DFT results

free pair of neutral fluorine and barium atoms, head-on impact, CM-frame energies, lowest electronic state obtained by scalar-relativistic MP2 (remark: not checked against measurements) => closest-approach distance at 1000 eV 0.4935 angstrom, closest-approach distance at 3000 eV 0.3266 angstrom
Si(110), with one H on each top Si atom, after replacing 7.2 H per nm² by F, reaction H(surface) + 1/2 F2(g) → F(surface) + 1/2 H2(g), 1.25 nm² cell by rev-vdW-DF2//r2SCAN+rVV10 (remark: r2SCAN+rVV10 missed its lab check on metals) => integral reaction energy at this coverage, averaged from zero coverage -3.65 eV